An H atom (of a hydroxyl; nearest O at 0.970 and 2.98 Å; its O has In at 2.20 Å (which has 6 O), In at 2.24 Å (6 O)) at interstitial H (charge -1; as a hydroxyl; nearest metals In at 2.6 Å, In at 2.6 Å, In at 3.2 Å, Ga at 3.3 Å and Zn at 3.7 Å) in amorphous multicomponent oxide with In, Ga and Zn cations in a mole ratio of 3:1:1 was studied in HSE06 on r2SCAN geometries (remark: such values missed their lab check, which had only other elements; a learned potential made the glass; metals trap two of the electrons, and in HSE06 such forms are almost never as stable as charge +1), where its NQCC C_Q for ²H equals 0.297 MHz and its EFG tensor asymmetry equals 0.07.
An H atom (neighbours In at 1.79 Å (which has 5 O), Zn at 1.95 Å (4 O); nearest O at 2.47 and 2.50 Å) at interstitial H (charge -1; as H on metal; nearest metals In at 1.8 Å, Zn at 2.0 Å, In at 2.8 Å, In at 2.9 Å and Ga at 2.9 Å) in amorphous multicomponent oxide with In, Ga and Zn cations in a mole ratio of 2:1:1 was studied in HSE06 on r2SCAN geometries (remark: such values missed their lab check, which had only other elements; a learned potential made the glass; usually not the lowest form at this charge), where its NQCC C_Q for ²H equals 0.066 MHz and its EFG tensor asymmetry equals 0.12.
Within r2SCAN, an H atom (of a hydroxyl; nearest O at 0.967 and 2.83 Å; its O has Zn at 2.15 Å (which has 5 O), In at 2.21 Å (6 O), In at 2.31 Å (5 O)) at interstitial H (charge -1; as a hydroxyl; nearest metals Zn at 2.6 Å, In at 2.7 Å, In at 2.7 Å, Ga at 3.0 Å and Ga at 3.3 Å) in reduced-density amorphous InGaZnO4 (ρ = 5.24 g cm⁻³) (remark: such values missed their lab check, which had only other elements; a learned potential made the glass; metals trap two of the electrons, and in HSE06 such forms are almost never as stable as charge +1; includes a lasting rearrangement of the glass) is found to have a NQCC C_Q for ²H of 0.303 MHz and an EFG tensor asymmetry of 0.02.
An H atom (neighbours Zn at 1.71 Å (which has 3 O), Zn at 1.84 Å (3 O), In at 2.15 Å (4 O); nearest O at 2.75 and 2.79 Å) at an O vacancy holding one H (charge +1; as H on metal; the missing O was bonded to 1 In and 3 Zn; nearest metals Zn at 1.9 Å, Zn at 2.0 Å, In at 2.4 Å, Zn at 2.8 Å and Zn at 3.1 Å) in a-In-Zn-O (cation ratio In:Zn = 1:5) was studied in LAK on r2SCAN geometries (remark: such values missed their lab check, which had only other elements; a learned potential made the glass), where its NQCC C_Q for ²H equals 0.045 MHz and its EFG tensor asymmetry equals 0.64.
An H atom (neighbours Ga at 1.54 Å (which has 3 O); nearest O at 2.82 and 2.87 Å) at an O vacancy holding one H (charge -1; as H on metal; the missing O was bonded to 1 In, 1 Ga and 1 Zn; nearest metals Ga at 2.1 Å, Zn at 2.3 Å, Zn at 3.1 Å, In at 3.4 Å and Zn at 3.5 Å) in amorphous multicomponent oxide with In, Ga and Zn cations in a mole ratio of 1:3:6 was studied in r2SCAN (remark: such values missed their lab check, which had only other elements; a learned potential made the glass; it may ionize in a larger cell; metals trap two of the electrons, and in HSE06 such forms are almost never as stable as charge +1), where its NQCC C_Q for ²H equals 0.077 MHz and its EFG tensor asymmetry equals 0.02.
An H atom (neighbours Ga at 1.66 Å (which has 4 O), In at 2.07 Å (5 O); nearest O at 2.39 and 2.69 Å; H at 2.10 Å) at an O vacancy holding two H (charge 0; as two H on metals; the missing O was bonded to 2 In and 2 Ga; nearest metals Ga at 2.1 Å, In at 2.1 Å, Ga at 2.2 Å, In at 2.5 Å and Ga at 3.3 Å) in a-In-Ga-O (cation ratio In:Ga = 3:1) was studied in LAK on r2SCAN geometries (remark: such values missed their lab check, which had only other elements; a learned potential made the glass), where its NQCC C_Q for ²H equals 0.051 MHz and its EFG tensor asymmetry equals 0.49.
Within HSE06 on r2SCAN geometries, an H atom (of a hydroxyl; nearest O at 0.985 and 1.85 Å; its O has In at 2.13 Å (which has 6 O), In at 2.16 Å (5 O), Ga at 2.28 Å (6 O)) at interstitial H (charge +1; as a hydroxyl; nearest metals In at 2.6 Å, Ga at 2.8 Å, In at 2.8 Å, Ga at 3.0 Å and Ga at 3.0 Å) in a-In-Ga-O (cation ratio In:Ga = 1:1) (remark: such values missed their lab check, which had only other elements; a learned potential made the glass) is found to have a NQCC C_Q for ²H of 0.232 MHz and an EFG tensor asymmetry of 0.03.
An H atom (neighbours In at 1.81 Å (which has 5 O), Zn at 1.94 Å (3 O); nearest O at 2.42 and 2.63 Å) at an O vacancy holding one H (charge -1; as H on metal; the missing O was bonded to 2 In and 2 Zn; nearest metals Zn at 1.6 Å, In at 1.9 Å, Zn at 2.3 Å, In at 2.8 Å and Zn at 3.5 Å) in amorphous In-Ga-Zn oxide (In:Ga:Zn = 1:1:2) was studied in LAK on r2SCAN geometries (remark: such values missed their lab check, which had only other elements; a learned potential made the glass; metals trap two of the electrons, and in HSE06 such forms are almost never as stable as charge +1), where its NQCC C_Q for ²H equals 0.059 MHz and its EFG tensor asymmetry equals 0.08.
Within HSE06 on r2SCAN geometries, an H atom (neighbours Ga at 1.60 Å (which has 3 O), In at 1.92 Å (5 O); nearest O at 2.43 and 2.50 Å) at an O vacancy holding one H (charge +1; as H on metal; the missing O was bonded to 2 In, 1 Ga and 1 Zn; nearest metals Ga at 1.8 Å, In at 2.1 Å, Zn at 2.5 Å, In at 2.5 Å and In at 3.6 Å) in amorphous multicomponent oxide with In, Ga and Zn cations in a mole ratio of 2:3:1 (remark: such values missed their lab check, which had only other elements; a learned potential made the glass) is found to have a NQCC C_Q for ²H of 0.102 MHz and an EFG tensor asymmetry of 0.09.
An H atom (neighbours Zn at 1.64 Å (which has 3 O), In at 1.84 Å (5 O); nearest O at 2.56 and 2.62 Å; H at 2.17 Å) at an O vacancy holding two H (charge 0; as two H on metals; the missing O was bonded to 2 In and 2 Zn; nearest metals Zn at 1.9 Å, Zn at 2.3 Å, In at 2.4 Å, In at 2.6 Å and Zn at 2.7 Å) in a-In-Zn-O (cation ratio In:Zn = 1:3) was studied in LAK on r2SCAN geometries (remark: such values missed their lab check, which had only other elements; a learned potential made the glass; includes a lasting rearrangement of the glass), where its NQCC C_Q for ²H equals 0.078 MHz and its EFG tensor asymmetry equals 0.23.
Within HSE06 on r2SCAN geometries, an H atom (neighbours Zn at 1.64 Å (which has 3 O), Zn at 1.78 Å (3 O), Zn at 1.95 Å (3 O); nearest O at 2.68 and 2.78 Å) at interstitial H (charge -1; as H on metal; nearest metals Zn at 1.6 Å, Zn at 1.8 Å, Zn at 1.9 Å, Zn at 3.3 Å and Zn at 3.4 Å) in a-Ga-Zn-O (cation ratio Ga:Zn = 1:5) (remark: such values missed their lab check, which had only other elements; a learned potential made the glass; usually not the lowest form at this charge) is found to have a NQCC C_Q for ²H of 0.060 MHz and an EFG tensor asymmetry of 0.45.
Within r2SCAN, an H atom (neighbours Ga at 1.63 Å (which has 4 O), Zn at 1.80 Å (5 O); nearest O at 2.31 and 2.44 Å) at interstitial H (charge -1; as H on metal; nearest metals Ga at 1.6 Å, Zn at 1.8 Å, Zn at 2.8 Å, Ga at 2.9 Å and Ga at 2.9 Å) in a-Ga-Zn-O (cation ratio Ga:Zn = 1:2) (remark: such values missed their lab check, which had only other elements; a learned potential made the glass; usually not the lowest form at this charge) is found to have a NQCC C_Q for ²H of 0.058 MHz and an EFG tensor asymmetry of 0.51.
An H atom (neighbours In at 1.85 Å (which has 4 O), In at 2.04 Å (5 O); nearest O at 2.71 and 2.75 Å) at an O vacancy holding two H (charge 0; as two H on metals; the missing O was bonded to 2 In, 1 Ga and 1 Zn; nearest metals In at 2.1 Å, In at 2.1 Å, Ga at 2.3 Å, Zn at 2.8 Å and Ga at 3.3 Å) in amorphous multicomponent oxide with In, Ga and Zn cations in a mole ratio of 3:1:2 was studied in r2SCAN (remark: such values missed their lab check, which had only other elements; a learned potential made the glass; includes a lasting rearrangement of the glass), where its NQCC C_Q for ²H equals 0.057 MHz and its EFG tensor asymmetry equals 0.19.
An H atom (neighbours In at 1.84 Å (which has 4 O), In at 1.90 Å (5 O); nearest O at 2.52 and 2.56 Å) at interstitial H (charge -1; as H on metal; nearest metals In at 1.8 Å, In at 1.9 Å, Ga at 3.1 Å, Ga at 3.3 Å and In at 3.3 Å) in amorphous multicomponent oxide with In, Ga and Zn cations in a mole ratio of 10:1:1 was studied in r2SCAN (remark: such values missed their lab check, which had only other elements; a learned potential made the glass; usually not the lowest form at this charge; includes a lasting rearrangement of the glass), where its NQCC C_Q for ²H equals 0.075 MHz and its EFG tensor asymmetry equals 0.09.
Within HSE06 on r2SCAN geometries, an H atom (of a hydroxyl; nearest O at 1.009 and 1.65 Å; its O has In at 2.12 Å (which has 5 O), Zn at 2.24 Å (5 O), In at 2.28 Å (6 O)) at interstitial H (charge +1; as a hydroxyl; nearest metals Zn at 2.5 Å, In at 2.7 Å, In at 2.7 Å, In at 2.7 Å and Zn at 2.9 Å) in amorphous In-Ga-Zn oxide (In:Ga:Zn = 2:1:3) (remark: such values missed their lab check, which had only other elements; a learned potential made the glass; includes a lasting rearrangement of the glass) is found to have a NQCC C_Q for ²H of 0.175 MHz and an EFG tensor asymmetry of 0.06.
An H atom (of a hydroxyl; nearest O at 0.997 and 1.74 Å; its O has Zn at 1.96 Å (which has 4 O), In at 2.20 Å (6 O), In at 2.63 Å (6 O)) at interstitial H (charge +1; as a hydroxyl; nearest metals Zn at 2.4 Å, In at 2.5 Å, In at 2.8 Å, In at 3.0 Å and In at 3.1 Å) in amorphous multicomponent oxide with In, Ga and Zn cations in a mole ratio of 5:1:3 was studied in HSE06 on r2SCAN geometries (remark: such values missed their lab check, which had only other elements; a learned potential made the glass), where its NQCC C_Q for ²H equals 0.202 MHz and its EFG tensor asymmetry equals 0.11.
Within LAK on r2SCAN geometries, an H atom (neighbours Ga at 1.57 Å (which has 3 O); nearest O at 2.52 and 2.76 Å) at an O vacancy holding one H (charge +1; as H on metal; the missing O was bonded to 3 In and 1 Ga; nearest metals Ga at 1.8 Å, In at 2.4 Å, In at 2.5 Å, In at 2.5 Å and Ga at 3.6 Å) in amorphous In-Ga-Zn oxide (In:Ga:Zn = 2:1:2) (remark: such values missed their lab check, which had only other elements; a learned potential made the glass) is found to have a NQCC C_Q for ²H of 0.076 MHz and an EFG tensor asymmetry of 0.00.
Within HSE06 on r2SCAN geometries, an H atom (neighbours In at 1.83 Å (which has 5 O), In at 2.01 Å (5 O); nearest O at 2.30 and 2.54 Å) at interstitial H (charge -1; as H on metal; nearest metals In at 1.8 Å, In at 2.0 Å, In at 2.9 Å, In at 3.0 Å and Ga at 3.0 Å) in amorphous In-Ga-Zn oxide (In:Ga:Zn = 4:1:1) (remark: such values missed their lab check, which had only other elements; a learned potential made the glass; usually not the lowest form at this charge) is found to have a NQCC C_Q for ²H of 0.043 MHz and an EFG tensor asymmetry of 0.51.
An H atom (neighbours Zn at 1.66 Å (which has 3 O), In at 1.88 Å (5 O); nearest O at 2.62 and 2.81 Å) at interstitial H (charge -1; as H on metal; nearest metals Zn at 1.7 Å, In at 1.9 Å, Zn at 2.5 Å, Zn at 3.2 Å and In at 3.3 Å) in a-In-Zn-O (cation ratio In:Zn = 1:1) was studied in HSE06 on r2SCAN geometries (remark: such values missed their lab check, which had only other elements; a learned potential made the glass; usually not the lowest form at this charge), where its NQCC C_Q for ²H equals 0.068 MHz and its EFG tensor asymmetry equals 0.22.
Within HSE06 on r2SCAN geometries, an H atom (of a hydroxyl; nearest O at 0.983 and 1.78 Å; its O has Ga at 1.86 Å (which has 4 O), Ga at 1.90 Å (5 O)) at interstitial H (charge +1; as a hydroxyl; nearest metals Ga at 2.4 Å, Ga at 2.6 Å, Ga at 2.6 Å, Ga at 2.8 Å and Ga at 3.4 Å) in amorphous Ga-Zn oxide (Ga:Zn = 5:1) (remark: such values missed their lab check, which had only other elements; a learned potential made the glass; includes a lasting rearrangement of the glass) is found to have a NQCC C_Q for ²H of 0.239 MHz and an EFG tensor asymmetry of 0.11.
An H atom (of a hydroxyl; nearest O at 0.994 and 1.73 Å; its O has In at 2.14 Å (which has 5 O), In at 2.20 Å (6 O), Zn at 2.47 Å (5 O)) at interstitial H (charge +1; as a hydroxyl; nearest metals In at 2.5 Å, In at 2.7 Å, In at 2.7 Å, Zn at 2.8 Å and Zn at 3.0 Å) in amorphous multicomponent oxide with In, Ga and Zn cations in a mole ratio of 5:1:6 was studied in r2SCAN (remark: such values missed their lab check, which had only other elements; a learned potential made the glass), where its NQCC C_Q for ²H equals 0.207 MHz and its EFG tensor asymmetry equals 0.09.
An H atom (of a hydroxyl; nearest O at 0.984 and 1.87 Å; its O has Ga at 1.94 Å (which has 4 O), In at 2.23 Å (6 O), In at 2.36 Å (6 O)) at interstitial H (charge -1; as a hydroxyl; nearest metals Ga at 2.6 Å, In at 2.6 Å, Ga at 2.6 Å, In at 2.7 Å and Ga at 3.1 Å) in amorphous multicomponent oxide with In, Ga and Zn cations in a mole ratio of 2:2:1 was studied in r2SCAN (remark: such values missed their lab check, which had only other elements; a learned potential made the glass; it may ionize in a larger cell; metals trap two of the electrons, and in HSE06 such forms are almost never as stable as charge +1), where its NQCC C_Q for ²H equals 0.240 MHz and its EFG tensor asymmetry equals 0.06.
An H atom (neighbours Zn at 1.61 Å (which has 3 O), In at 1.92 Å (5 O); nearest O at 2.33 and 2.62 Å) at interstitial H (charge -1; as H on metal; nearest metals Zn at 1.6 Å, In at 1.9 Å, Ga at 2.8 Å, In at 2.9 Å and In at 2.9 Å) in amorphous In-Ga-Zn oxide (In:Ga:Zn = 1:2:1) was studied in HSE06 on r2SCAN geometries (remark: such values missed their lab check, which had only other elements; a learned potential made the glass; usually not the lowest form at this charge), where its NQCC C_Q for ²H equals 0.077 MHz and its EFG tensor asymmetry equals 0.14.
Within HSE06 on r2SCAN geometries, an H atom (neighbours Zn at 1.85 Å (which has 3 O), In at 1.87 Å (5 O); nearest O at 2.60 and 2.68 Å; H at 2.28 Å) at an O vacancy holding two H (charge 0; as two H on metals; the missing O was bonded to 4 In and 1 Zn; nearest metals Zn at 1.7 Å, In at 2.4 Å, In at 2.6 Å, In at 2.7 Å and In at 2.7 Å) in a-In-Zn-O (cation ratio In:Zn = 5:1) (remark: such values missed their lab check, which had only other elements; a learned potential made the glass) is found to have a NQCC C_Q for ²H of 0.038 MHz and an EFG tensor asymmetry of 0.67.